InBSb2 (Pmm2); HSE06; volume per atom: 22.8 Å³ per atom
K2ThPbSeS3 (Pm); PBEsol; volume per atom: 28.6 Å³ per atom